Simulation summary

Crystal; System; Theory; Remark; Quadrupole coupling C_Q of ¹⁷O [MHz]
melt-quenched amorphous InGaZnO4 (quench rate 3 K/ps); "O atom (bonded to 1 Ga and 2 Zn; to 2 In and 2 Zn without the defect; 1.72 Å from the defect) at an O vacancy (charge +2; the missing O was bonded to 2 Ga and 1 Zn; nearest metals Ga at 1.9 Å, Zn at 1.9 Å, Ga at 2.0 Å, Zn at 3.2 Å and Zn at 3.3 Å)"; HSE06 on r2SCAN geometries; "such values missed their lab check; a learned potential made the glass"; 5.14